First-principles data

Mo-W compound MoW3 (Immm), +1% biaxial strain in the (010) plane
functional: r²SCAN+SOC
theoretical band gap: 0.00 eV

Hg8S6SeTe (R3m)
functional: r2SCAN
atomic volume: 27.6 Å3/atom

aluminum indium gallium arsenide (Al2InGa2As5) (Cm)
functional: HLE16
orientationally averaged effective hole mass (harmonic average): 0.205 mₑ

CdMg3S2Te2 (Pm), +1.5% biaxial strain in the (001) plane, other dimensions held
functional: HISS
theoretical band gap: 2.21 eV